Formula; Space group; Functional; Result
MoCr3Na3O8; #12; r2SCAN+U shifted to the HSE06 gap; "calculated energy difference ΔE (absorption onset minus band gap) 0.84 eV; E_onset (direct absorption, α = 10/μm) 3.39 eV; optical absorption coefficient for vertical transitions at a wavelength of 589 nm 0.071 per μm; ideal PCE at 0.5 μm absorber thickness (direct transitions only) 7.7 %"
Ga4Ir2NiSr; #166; r²SCAN; "ε″ (interband, 0.5 eV) 52; ε″ (interband, 0.75 eV) 27; ε″ (interband, 1 eV) 23; ε″ (interband, 1.25 eV) 24; ε″ (interband, 1.5 eV) 22; ε″ (interband, 2 eV) 17"
GaZnCuIr; #216; r²SCAN; D(EF) with spin-orbit interaction 0.37 per eV per atom
YAuZnGa2; I-4m2; r²SCAN; "G-modulus 39.0 GPa; Young's modulus (Y) 103 GPa; Poisson's ratio σ 0.33; density 8.73 g/cm3; hydrostatic bulk modulus 97.5 GPa; elastic anisotropy (universal index) 0.23"
Rb2BiPuS4; P2/m; r2SCAN+rVV10; "number of 4p electrons per rubidium atom in filled states 6.0; normalized first moment of the occupied Rb 4p projected density of states about the VBM -11.41 eV; number of 6s electrons per bismuth atom in filled states 2.0; normalized first moment of the occupied Bi 6s projected density of states about the VBM -10.43 eV; number of 6p electrons per bismuth atom in filled states 2.1; number of 6d electrons per plutonium atom in filled states 2.0"
IrBaB; #64; r²SCAN; "ε″ (interband, 0.5 eV) 47; ε″ (interband, 0.75 eV) 18; ε″ (interband, 1 eV) 23; ε″ (interband, 1.25 eV) 19; ε″ (interband, 1.5 eV) 16; ε″ (interband, 2 eV) 13"
MnCaSb3; #57; r²SCAN; "abs(CQ) for Mn 19.7 MHz; highest nuclear quadrupole resonance frequency of manganese 5.59 MHz"
Bi2CuTiS5; Cmc21; r2SCAN+rVV10; density of states at the Fermi energy 0.30 per eV per atom
SrBa3B24; #123; r²SCAN; formation energy from the elements -0.51 eV/atom
Ni4ZrSc2Ge2Si2; #71; r²SCAN; "ε″ (interband, 3 eV) 14; ε″ (interband, 5 eV) 9.6"
Ca3Pt7Ga2; R-3m; r²SCAN; "reflectance at 450 nm 58 %; reflectance at 550 nm 63 %; reflectance at 633 nm 62 %; reflectance at 650 nm 61 %"
RbP2IO8; #12; r2SCAN shifted to the HSE06 gap; "refractive index at 589 nm in a direction 31° from the a axis 1.89; index of refraction for b-polarized light (589 nm) 1.99; principal refractive index at 589 nm (axis inclined 25° to c) 2.02"
SnZn2Rh4V; #123; r²SCAN; "number of 3d electrons per vanadium atom in filled states 3.7; occupied V 3d band centre relative to EF -2.24 eV; number of 4d electrons per rhodium atom in filled states 8.6; occupied Rh 4d band centre relative to EF -2.93 eV; number of 3d electrons per zinc atom in filled states 10; occupied Zn 3d band centre relative to EF -7.45 eV"
Pd5MgSc6; #71; r²SCAN; "unscreened plasma frequency 4.18 eV; RMS Fermi velocity 4.24 ×10⁵ m/s; ρ·λ 12.9 ×10⁻¹⁶ Ω m²; minimum plasma energy ħω_p 3.40 eV; maximum Drude plasma frequency 4.64 eV; ρλ product along the best axis 10.6 ×10⁻¹⁶ Ω m²"
C6H18O6OsP3S6; C2/c; r2SCAN+rVV10; net magnetic moment μ 0.03 μ_B/atom
Fe3Tl2S4; #72; r²SCAN; "stiffness matrix element C44 18.1 GPa; stiffness matrix element C55 15.0 GPa; stiffness matrix element C66 23.1 GPa"